First-principles data

| Compound | Space group | Theory | Remark | Result |
|---|---|---|---|---|
| Hf2N2S | P-3m1, No. 164 | TPSS | - | calculated smallest direct gap 2.013 eV |
| Sc3GaH12 | R-3m | r2SCAN | - | elastic constant C33 70.23 GPa; elastic constant C44 8.49 GPa; Poisson's ratio (Hill average) 0.271; longitudinal speed of sound in a polycrystal 5.856 km/s; transverse speed of sound in a polycrystal 3.284 km/s; elastic Debye temperature 431.1 K |
| CoNi2Si3Zr3 | P3m1, No. 156 | r2SCAN+rVV10 | - | volume 16.4 Å³ per atom |
| Cd2In3AlO8 | R-3m | PW91 | doubtful: it includes the strain energy of another functional's geometry | formation energy -1.69 eV per atom |